DFT results

Task: estimate the RPBE + defect scattering theory result for PtAl2 (Fm-3m) (remark: not checked against measurements; this defect holds the excess only above a site fraction of about 6e-03 at 400 °C; spin-orbit coupling would change it).
Answer: ρ0 per at.% excess Al (dilute limit, Al_Pt antisites) 3.93 μΩ·cm